Computed values

Y3HfPt4PbBi3 in P-43m, no. 215; r2SCAN meta-GGA; magnetic moment per atom: 0.00 μ_B/atom
La2Fe3CoGe4 in C222, no. 21; r2SCAN meta-GGA (remark: the magnetic order is undecided); magnetic moment per atom: 0.00 μ_B/atom
CdO in Fm-3m; r2SCAN meta-GGA; magnetic moment per atom: 0.00 μ_B/atom
Sr2Y2Al3TaO12 in P1, no. 1; r2SCAN meta-GGA; magnetic moment per atom: 0.00 μ_B/atom